Simulation summary

formula  symmetry  case  theory  result  measured
durangite (NaAl(AsO₄)F)  -  calculated at 300 K  r²SCAN  lattice contribution to the thermal conductivity 6.0 W/(m·K); isotopically pure lattice thermal conductivity 6.0 W/(m·K); polycrystalline lattice thermal conductivity (100 nm grain size) 4.6 W/(m·K); lattice thermal diffusivity αL 2.2 mm²/s; constant-volume volumetric heat capacity ρc_v 2.70 MJ/(m³ K); anharmonic linewidth/frequency (heat-capacity-weighted, %) 2.1  -
Ba12FeSi3S20  Pm  at 300 K  r2SCAN+rVV10  lattice contribution to the thermal conductivity 1.0 W/(m·K); isotopically pure lattice thermal conductivity 1.1 W/(m·K); polycrystalline lattice thermal conductivity (100 nm grain size) 0.78 W/(m·K); lattice thermal diffusivity αL 0.74 mm²/s; constant-volume volumetric heat capacity ρc_v 1.41 MJ/(m³ K); anharmonic linewidth/frequency (heat-capacity-weighted, %) 3.0  -
Ba₄PdO₆  R-3c  calculated at 600 K  r²SCAN  lattice contribution to the thermal conductivity 1.6 W/(m·K); isotopically pure lattice thermal conductivity 1.6 W/(m·K); polycrystalline lattice thermal conductivity (100 nm grain size) 1.4 W/(m·K); lattice thermal diffusivity αL 0.69 mm²/s; constant-volume volumetric heat capacity ρc_v 2.29 MJ/(m³ K); anharmonic linewidth/frequency (heat-capacity-weighted, %) 5.1  -
Sr4SbAsO  I4mm  at 600 K  r2SCAN+rVV10  lattice contribution to the thermal conductivity 1.0 W/(m·K); isotopically pure lattice thermal conductivity 1.0 W/(m·K); polycrystalline lattice thermal conductivity (100 nm grain size) 0.87 W/(m·K); lattice thermal diffusivity αL 0.74 mm²/s; constant-volume volumetric heat capacity ρc_v 1.41 MJ/(m³ K); anharmonic linewidth/frequency (heat-capacity-weighted, %) 7.2  -
BaSnTeO₆  P-31c  calculated at 600 K  r²SCAN  lattice contribution to the thermal conductivity parallel to a 3.8 W/(m·K); κL along b 3.8 W/(m·K); c-axis lattice thermal conductivity 1.8 W/(m·K)  -
anorpiment (arsenic trisulfide)  -  calculated at 300 K  r2SCAN+rVV10  lattice contribution to the thermal conductivity parallel to a 2.0 W/(m·K); κL along b 1.6 W/(m·K); c-axis lattice thermal conductivity 0.79 W/(m·K)  As2S3 (amorphous, glass): thermal conductivity 0.1674 W/(m K) (313 K), thermal conductivity 0.17 W/(m K)
LaBiO₄  C2/c  calculated at 600 K  r²SCAN  lattice contribution to the thermal conductivity 2.3 W/(m·K); isotopically pure lattice thermal conductivity 2.3 W/(m·K); polycrystalline lattice thermal conductivity (100 nm grain size) 1.9 W/(m·K); lattice thermal diffusivity αL 0.88 mm²/s; constant-volume volumetric heat capacity ρc_v 2.64 MJ/(m³ K); anharmonic linewidth/frequency (heat-capacity-weighted, %) 5.2  -
orthorhombic dicalcium germanide  -  calculated at 300 K  r²SCAN  lattice contribution to the thermal conductivity 1.8 W/(m·K); isotopically pure lattice thermal conductivity 1.8 W/(m·K); polycrystalline lattice thermal conductivity (100 nm grain size) 1.5 W/(m·K); lattice thermal diffusivity αL 1.3 mm²/s; constant-volume volumetric heat capacity ρc_v 1.43 MJ/(m³ K); anharmonic linewidth/frequency (heat-capacity-weighted, %) 2.0  -
Ca₃ScRhO₆  R-3c  calculated at 600 K  r²SCAN  lattice contribution to the thermal conductivity 2.7 W/(m·K); isotopically pure lattice thermal conductivity 2.7 W/(m·K); polycrystalline lattice thermal conductivity (100 nm grain size) 2.5 W/(m·K); lattice thermal diffusivity αL 0.85 mm²/s; constant-volume volumetric heat capacity ρc_v 3.22 MJ/(m³ K); anharmonic linewidth/frequency (heat-capacity-weighted, %) 5.3  -
Ca₂MnTa₂O₈  C2/c  calculated at 300 K  r2SCAN+U  lattice contribution to the thermal conductivity 2.1 W/(m·K); isotopically pure lattice thermal conductivity 2.1 W/(m·K); polycrystalline lattice thermal conductivity (100 nm grain size) 1.8 W/(m·K); lattice thermal diffusivity αL 0.81 mm²/s; constant-volume volumetric heat capacity ρc_v 2.55 MJ/(m³ K); anharmonic linewidth/frequency (heat-capacity-weighted, %) 3.9  -
CaCoSi2O6  C2/c  at 300 K  r2SCAN+U  lattice contribution to the thermal conductivity 6.9 W/(m·K); isotopically pure lattice thermal conductivity 7.0 W/(m·K); polycrystalline lattice thermal conductivity (100 nm grain size) 5.1 W/(m·K); lattice thermal diffusivity αL 2.7 mm²/s; constant-volume volumetric heat capacity ρc_v 2.53 MJ/(m³ K); anharmonic linewidth/frequency (heat-capacity-weighted, %) 1.5  -
Ba₂OTe  P4/nmm  calculated at 300 K  r2SCAN+rVV10  lattice contribution to the thermal conductivity 3.0 W/(m·K); isotopically pure lattice thermal conductivity 3.0 W/(m·K); polycrystalline lattice thermal conductivity (100 nm grain size) 2.4 W/(m·K); lattice thermal diffusivity αL 2.4 mm²/s; constant-volume volumetric heat capacity ρc_v 1.24 MJ/(m³ K); anharmonic linewidth/frequency (heat-capacity-weighted, %) 2.8  -
double perovskite Ca₂InTaO₆  -  calculated at 300 K  r²SCAN  lattice contribution to the thermal conductivity parallel to a 5.0 W/(m·K); κL along b 4.6 W/(m·K); c-axis lattice thermal conductivity 5.3 W/(m·K)  -
perovskite lanthanum scandate  -  calculated at 600 K  r²SCAN  lattice contribution to the thermal conductivity 2.7 W/(m·K); isotopically pure lattice thermal conductivity 2.7 W/(m·K); polycrystalline lattice thermal conductivity (100 nm grain size) 2.1 W/(m·K); lattice thermal diffusivity αL 0.92 mm²/s; constant-volume volumetric heat capacity ρc_v 2.94 MJ/(m³ K); anharmonic linewidth/frequency (heat-capacity-weighted, %) 5.9  -
MgVF₄  Cmmm  calculated at 600 K  r2SCAN+U  lattice contribution to the thermal conductivity parallel to a 6.4 W/(m·K); κL along b 6.1 W/(m·K); c-axis lattice thermal conductivity 9.7 W/(m·K)  -
Sr2NiRhO6  I4/m  at 300 K  r2SCAN+U  lattice contribution to the thermal conductivity parallel to a 2.1 W/(m·K); κL along b 2.1 W/(m·K); c-axis lattice thermal conductivity 2.5 W/(m·K)  -